- CsLi2I3 (P-4m2): AM05 bulk modulus K 12 GPa
- TaCo$_{4}$Si$_{5}$ (P4/mmm), using the TaCo$_{4}$Al$_{5}$ cell parameters: PET-OMat-S (machine-learned potential) bulk modulus K 140 GPa
- CsNa$_{2}$Au$_{3}$Sb$_{2}$ (R$\bar{3}$m): PET-OMat-S (machine-learned potential) bulk modulus K 16 GPa
- SbSc3Se6 (P21/m): PET-OMat-S+D3(BJ) (machine-learned potential) bulk modulus K 59 GPa